First-principles data

Within scalar-relativistic PBE0, the hydrogen–platinum neutral-atom pair in isolation (lowest-energy state found, with respect to the isolated atoms) (remark: not checked against measurements; lacks spin-orbit coupling, which matters here) is found to have an E$_{int}$ at R = 0.45 Å of 180.8 eV, an E$_{int}$ at R = 0.5 Å of 131.3 eV, an E$_{int}$ at R = 0.6 Å of 70.87 eV, an E$_{int}$ at R = 0.7 Å of 38.80 eV, an E$_{int}$ at R = 0.8 Å of 20.88 eV and an E$_{int}$ at R = 0.9 Å of 10.46 eV. the scandium–tin neutral-atom pair in isolation (lowest-energy state found, with respect to the isolated atoms) was studied in scalar-relativistic Hartree-Fock (remark: not checked against measurements), where its E$_{int}$ at R = 0.6 Å equals 1036.2 eV, its E$_{int}$ at R = 0.7 Å equals 603.0 eV, its E$_{int}$ at R = 0.8 Å equals 372.9 eV, its E$_{int}$ at R = 0.9 Å equals 243.2 eV, its E$_{int}$ at R = 1 Å equals 164.6 eV and its E$_{int}$ at R = 1.1 Å equals 113.6 eV. Within scalar-relativistic Hartree-Fock, a pair of neutral Tc atoms in vacuum (lowest-energy state found, with respect to the isolated atoms) (remark: not checked against measurements) is found to have an E$_{int}$ at R = 1.3 Å of 41.17 eV, an E$_{int}$ at R = 1.4 Å of 25.19 eV, an E$_{int}$ at R = 1.5 Å of 16.01 eV, an E$_{int}$ at R = 1.6 Å of 10.77 eV, an E$_{int}$ at R = 1.8 Å of 6.119 eV and an E$_{int}$ at R = 2 Å of 4.108 eV. Within scalar-relativistic Hartree-Fock, the boron–zirconium neutral-atom pair in isolation (lowest-energy state found, with respect to the isolated atoms) (remark: not checked against measurements) is found to have an E$_{int}$ at R = 0.4 Å of 853.4 eV, an E$_{int}$ at R = 0.45 Å of 618.7 eV, an E$_{int}$ at R = 0.5 Å of 459.7 eV, an E$_{int}$ at R = 0.6 Å of 269.9 eV, an E$_{int}$ at R = 0.7 Å of 165.6 eV and an E$_{int}$ at R = 0.8 Å of 101.7 eV. an isolated pair of neutral Ge and Kr atoms (lowest electronic state found, relative to the separate atoms) was studied in scalar-relativistic MP2 (remark: not checked against measurements), where its E$_{int}$ at R = 0.35 Å equals 5024.0 eV, its E$_{int}$ at R = 0.4 Å equals 3518.1 eV, its E$_{int}$ at R = 0.45 Å equals 2514.5 eV, its E$_{int}$ at R = 0.5 Å equals 1838.5 eV, its E$_{int}$ at R = 0.6 Å equals 1057.0 eV and its E$_{int}$ at R = 0.7 Å equals 586.1 eV. Within scalar-relativistic PBE0, the beryllium–nickel neutral-atom pair in isolation (lowest-energy state found, with respect to the isolated atoms) (remark: not checked against measurements) is found to have an E$_{int}$ at R = 0.1 Å of 8024.9 eV, an E$_{int}$ at R = 0.125 Å of 5602.9 eV, an E$_{int}$ at R = 0.15 Å of 4091.3 eV, an E$_{int}$ at R = 0.2 Å of 2349.3 eV, an E$_{int}$ at R = 0.25 Å of 1440.3 eV and an E$_{int}$ at R = 0.3 Å of 932.9 eV. the chromium–zirconium neutral-atom pair in isolation (lowest-energy state found, with respect to the isolated atoms) was studied in scalar-relativistic PBE0 (remark: not checked against measurements), where its E$_{int}$ at R = 1.2 Å equals 34.90 eV, its E$_{int}$ at R = 1.3 Å equals 19.86 eV, its E$_{int}$ at R = 1.4 Å equals 10.86 eV, its E$_{int}$ at R = 1.5 Å equals 5.420 eV, its E$_{int}$ at R = 1.6 Å equals 2.378 eV and its E$_{int}$ at R = 1.8 Å equals -0.143 eV. the lithium–nickel neutral-atom pair in isolation (lowest-energy state found, with respect to the isolated atoms) was studied in scalar-relativistic ωB97M-V (remark: not checked against measurements), where its E$_{int}$ at R = 0.7 Å equals 59.26 eV, its E$_{int}$ at R = 0.8 Å equals 34.06 eV, its E$_{int}$ at R = 0.9 Å equals 19.84 eV, its E$_{int}$ at R = 1 Å equals 11.87 eV, its E$_{int}$ at R = 1.1 Å equals 7.367 eV and its E$_{int}$ at R = 1.2 Å equals 4.757 eV. an isolated pair of neutral Ga and Pt atoms (lowest electronic state found, relative to the separate atoms) was studied in scalar-relativistic LDA (remark: not checked against measurements), where its E$_{int}$ at R = 0.35 Å equals 8350.8 eV, its E$_{int}$ at R = 0.4 Å equals 5694.4 eV, its E$_{int}$ at R = 0.45 Å equals 4013.6 eV, its E$_{int}$ at R = 0.5 Å equals 2880.0 eV, its E$_{int}$ at R = 0.6 Å equals 1506.1 eV and its E$_{int}$ at R = 0.7 Å equals 828.3 eV. Within scalar-relativistic r²SCAN, an isolated pair of neutral Cl and Hf atoms (lowest electronic state found, relative to the separate atoms) (remark: not checked against measurements; lacks spin-orbit coupling, which matters here) is found to have an E$_{int}$ at R = 1.6 Å of 5.778 eV, an E$_{int}$ at R = 1.8 Å of -1.228 eV and an E$_{int}$ at R = 2 Å of -4.146 eV. Within scalar-relativistic LDA, the scandium–osmium neutral-atom pair in isolation (lowest-energy state found, with respect to the isolated atoms) (remark: not checked against measurements; lacks spin-orbit coupling, which matters here) is found to have an E$_{int}$ at R = 1 Å of 126.1 eV, an E$_{int}$ at R = 1.1 Å of 73.52 eV, an E$_{int}$ at R = 1.2 Å of 41.28 eV, an E$_{int}$ at R = 1.3 Å of 21.24 eV, an E$_{int}$ at R = 1.4 Å of 8.956 eV and an E$_{int}$ at R = 1.5 Å of 1.671 eV. Within scalar-relativistic PBE0, the titanium–selenium neutral-atom pair in isolation (lowest-energy state found, with respect to the isolated atoms) (remark: not checked against measurements) is found to have an E$_{int}$ at R = 0.6 Å of 712.7 eV, an E$_{int}$ at R = 0.7 Å of 434.1 eV, an E$_{int}$ at R = 0.8 Å of 276.4 eV, an E$_{int}$ at R = 0.9 Å of 177.4 eV, an E$_{int}$ at R = 1 Å of 113.3 eV and an E$_{int}$ at R = 1.1 Å of 72.16 eV. Within scalar-relativistic r²SCAN, the palladium–barium neutral-atom pair in isolation (lowest-energy state found, with respect to the isolated atoms) (remark: not checked against measurements) is found to have an E$_{int}$ at R = 0.8 Å of 695.6 eV, an E$_{int}$ at R = 0.9 Å of 437.4 eV, an E$_{int}$ at R = 1 Å of 271.1 eV, an E$_{int}$ at R = 1.1 Å of 167.7 eV, an E$_{int}$ at R = 1.2 Å of 104.0 eV and an E$_{int}$ at R = 1.3 Å of 64.61 eV. Within scalar-relativistic LDA, the carbon–argon neutral-atom pair in isolation (lowest-energy state found, with respect to the isolated atoms) (remark: not checked against measurements) is found to have an E$_{int}$ at R = 1.4 Å of 2.950 eV, an E$_{int}$ at R = 1.5 Å of 1.676 eV, an E$_{int}$ at R = 1.6 Å of 0.879 eV, an E$_{int}$ at R = 1.8 Å of 0.045 eV, an E$_{int}$ at R = 2 Å of -0.275 eV and an E$_{int}$ at R = 2.2 Å of -0.352 eV. Within scalar-relativistic MP2, the aluminum–mercury neutral-atom pair in isolation (lowest-energy state found, with respect to the isolated atoms) (remark: not checked against measurements) is found to have an E$_{int}$ at R = 1.2 Å of 55.02 eV, an E$_{int}$ at R = 1.3 Å of 36.37 eV, an E$_{int}$ at R = 1.4 Å of 24.18 eV, an E$_{int}$ at R = 1.5 Å of 16.15 eV, an E$_{int}$ at R = 1.6 Å of 10.78 eV and an E$_{int}$ at R = 1.8 Å of 4.710 eV. the calcium–xenon neutral-atom pair in isolation (lowest-energy state found, with respect to the isolated atoms) was studied in scalar-relativistic r²SCAN (remark: not checked against measurements), where its E$_{int}$ at R = 0.6 Å equals 1054.5 eV, its E$_{int}$ at R = 0.7 Å equals 635.7 eV, its E$_{int}$ at R = 0.8 Å equals 411.0 eV, its E$_{int}$ at R = 0.9 Å equals 279.7 eV, its E$_{int}$ at R = 1 Å equals 195.5 eV and its E$_{int}$ at R = 1.1 Å equals 136.4 eV.